Computed values

ωB97M-V/SMD//B3LYP-D4 with no outer waters gives the monocation [Y(C6H6O7)(H2O)5]⁺ in water solution (square antiprismatic, singlet, ligand bound by 1 alcohol OH and 2 carboxyl O, protonated at carboxyl O and coordinated alcohol O; ligand, in any protonation state: citrate) a lowest Wiberg bond order from Y to the ligand's carboxyl O of 0.40, a highest Wiberg bond order from Y to the ligand's carboxyl O of 0.42, a Wiberg bond order from Y to the ligand's alcohol OH of 0.28, a lowest Wiberg bond order from Y to water of 0.29 and a highest Wiberg bond order from Y to water of 0.32.